First-principles data

At the HISS level, an unsaturated bond on a Si atom bonded to three other Si atoms, close to the interface of Al$_2$O$_3$ on Si(001) (0.9 Å into the Si from interface 1, the upper (001) face of Si against Al2O3, total charge -1, reaction: Si-H → H in one of that atom's back bonds) (remark: one path at one site in one model; more than one step, with one saddle converged; the same calculation in HSE06 missed its lab check) shows an energy of the transition state relative to the neutral passivated site alone and an electron at the conduction edge of Si of 2.13 eV.